Within GGA-PBEsol, Mg migration by the vacancy mechanism in BN [F-43m] (path: the lowest for long-range travel, on B's site, paired with a vacancy of B, charge -4) (remark: the pair may not be bound; not checked against measurements) is found to have a minimum eigenvalue of ΔPij = Pij(saddle) − ⟨Pij(ground state)⟩, averaged over orientations, P being the elastic dipole tensor (positive for expansion) of -10.2 eV, a ΔP2 (ΔP1 ≤ ΔP2 ≤ ΔP3), principal values of the saddle-point elastic dipole minus the orientation-averaged ground-state dipole, positive = expansive of -3.0 eV and a max. principal value of the migration dipole tensor, transition state minus orientational average of the ground state (> 0 for expansion) of 16.7 eV.
Within HSE, W(i) diffusion in zircon (ZrSiO4) (path: the lowest for long-range travel along one line, charge +2) (remark: a change of spin could lower the barrier; the supercell may bias an open shell's anisotropy; not checked against measurements) is found to have a minimum eigenvalue of ΔPij = Pij(saddle) − ⟨Pij(ground state)⟩, averaged over orientations, P being the elastic dipole tensor (positive for expansion) of -3.9 eV, a ΔP2 (ΔP1 ≤ ΔP2 ≤ ΔP3), principal values of the saddle-point elastic dipole minus the orientation-averaged ground-state dipole, positive = expansive of 4.2 eV and a max. principal value of the migration dipole tensor, transition state minus orientational average of the ground state (> 0 for expansion) of 11.1 eV.
Within GGA-PBEsol, Ni(i) diffusion in ZB InP (path: the lowest for long-range travel, charge 0) (remark: the same calculation in r2SCAN missed its lab check) is found to have a minimum eigenvalue of ΔPij = Pij(saddle) − ⟨Pij(ground state)⟩, averaged over orientations, P being the elastic dipole tensor (positive for expansion) of -3.0 eV, a ΔP2 (ΔP1 ≤ ΔP2 ≤ ΔP3), principal values of the saddle-point elastic dipole minus the orientation-averaged ground-state dipole, positive = expansive of -2.7 eV and a max. principal value of the migration dipole tensor, transition state minus orientational average of the ground state (> 0 for expansion) of 4.0 eV.